First-principles data

compound  space group  system  theory  remark  result
rutile TiO₂ with 1.7 substitutions per nm² (2 F for one O) on its originally clean (110) facet  -  surface unit cell of 1.15 nm²  r2SCAN+rVV10  a rebuilt layer, which a real surface needn't reach; sensitive to the slab's thickness  back bonds broken per computational cell 2
cubic carbon  Fd-3m  Hᵢ-V_{C} associate, charge state 0, total spin 3/2, approximate point group C3v  r2SCAN on HSE06 geometries  a state with opposed spins is lower; not HSE06's ground state  total carbon spin population 2.82 electrons; total hydrogen spin population 0.18 electrons
H at an O vacancy site in amorphous Ga Zn oxide with Ga and Zn in the atomic ratio 1:5  -  averaged over sites  r2SCAN  a learned potential made the glass; not checked against measurements; the RPA puts such levels lower in energy; some of its traps are shallow in r2SCAN, and may ionise in a larger cell  charge-state transition level (+1/-1) under the CBM -0.80 eV; depth of the ε(+1/-1) transition level below the CBM, after any downhill hop at each charge -0.87 eV
homolytic cleavage of the Mg–O bond in gaseous MgO  -  -  PBE0-D3(BJ)//ωB97X-D3(BJ)  not checked against measurements  BDE(0 K) 2.29 eV